clean Si(111)-2×2 with adatoms, band of the bend of SiH bonded to four Si (2 modes per cell) at the reacting site after the step SiH4(g) → SiH3* + H* (at an adatom and the nearest rest atom (bare Si and bare Si)), A_cell = 1.5 nm² / PBEsol (remark: not checked against measurements; the product may have lower forms; rough, from few k-points) / IR intensity per cell summed over both in-plane directions: 650 km/mol
β-Si₃N₄(0001) with surface densities of 6.0 nm⁻² for NH₂ and 6.0 nm⁻² for NH, band of the antisymmetric N-H stretch of weakly hydrogen-bonded NH2 bonded to Si (4 modes per cell) at the reacting site before the step N-MoF5* + N2H4 → N-MoF4(NHNH2)* + HF (earlier: MoF6 binds at N-H and loses F as HF; one surface proton had also moved), A_cell = 1.5 nm² / PBEsol (remark: not checked against measurements) / IR band intensity per simulation cell (electric field along the surface normal): 30 km/mol
α-cristobalite SiO₂(101) slab bearing 4.9 single silanols (≡Si-OH) per square nanometer of surface, band of the O-H stretch of OH bonded to Hf (the 2nd highest in wavenumber of 3 such; one mode per cell) at the reacting site before the step Hf-O-H* + SiCl4 → Hf-O-SiCl3* + HCl (earlier: HfCl4 binds at O-H and loses Cl as HCl, then H2O replaces the grafted group's Cl with OH, releasing HCl (three times)), A_cell = 1.6 nm² / PBEsol (remark: not checked against measurements; rough, from few k-points) / IR intensity per cell summed over both in-plane directions: 140 km/mol
Ge(100)-(2×1), with one H on each dimer atom, band of the C-H stretch of CH3 bonded to N (the higher in wavenumber of 2 such; 2 modes per cell) at the reacting site after the step Ge-H* + SiMe3(NMe2) → Ge-NMe2* + SiHMe3, 1.3 nm² cell / PBEsol (remark: not checked against measurements; the product may have lower forms) / IR band intensity per simulation cell (electric field along the surface normal): 25 km/mol
bare (1̄11) surface of monoclinic HfO₂, band of the skeletal bend at N bonded to two C and two Hf (mixed with the rock of CH3 bonded to N; the higher in wavenumber of 2 such; one mode per cell) at the reacting site after the step SiMe3(NMe2) → SiMe3* + NMe2*, A_cell = 1.3 nm² / PBEsol (remark: not checked against measurements; the product may have lower forms) / IR band intensity per simulation cell (electric field along the surface normal): 2.4 km/mol
hydroxylated bixbyite In2O3(111), with 3.4 bridging OH per nm², band of the bend of OH bonded to three In (the higher in wavenumber of 2 such; 3 modes per cell), 1.8 nm² cell / rev-vdW-DF2 (remark: not checked against measurements) / IR band intensity per simulation cell (electric field along the surface normal): 0.5 km/mol
adsorbate-free (0001) surface of the α polymorph of Al₂O₃, band of the rock of CH3 bonded to N (the 3rd highest in wavenumber of 3 such; 2 modes per cell) at the reacting site after the step SiMe3(NMe2) → SiMe3* + NMe2*, A_cell = 1.4 nm² / rev-vdW-DF2 (remark: not checked against measurements; the product may have lower forms) / IR band intensity per simulation cell (electric field along the surface normal): 0.0 km/mol
clean GaN(0001)-2×2 with Ga adatoms, band of the Ga-H stretch of GaH bonded to three N (one mode per cell) at the reacting site after the step H2(g) → H* + H* (at an adatom and the nearest rest atom (bare Ga and bare Ga)), 1.0 nm² cell / PBEsol (remark: not checked against measurements; the product may have lower forms; rough, from few k-points) / IR intensity per cell summed over both in-plane directions: 0.0 km/mol